Calculated properties

MgCu2F12 in P-4m2, 1 GPa
functional: PBEsol+D3(BJ)
volume: 12 Å³ per atom

InGaAlN3 in I212121
functional: PBEsol
remark: doubtful: a label or description may not fit the structure that was computed
energy relative to the Pmm2 order with 60% unlike pairs: -5.619 meV/atom

Ba4CuAgAu2O8 in I4/mmm
functional: PET-OMat-S (machine-learned potential)
volume: 19 Å³ per atom

MnPtPdCu in F-43m
functional: PBEsol
remark: not the ground state
net magnetic moment: 1.1 μB per atom